DFT results

| Compound | Symmetry | Case | Method | ΔE vs. the undeformed cell [meV atom⁻¹] | σ$_{uniaxial}$ (tensile > 0) [GPa] |
|---|---|---|---|---|---|
| Ga$_{3}$AlAsSb$_{3}$ | #156 | under uniaxial strain of -3% in the [11-20] direction | HSE12s | 7.807 | -3.100 |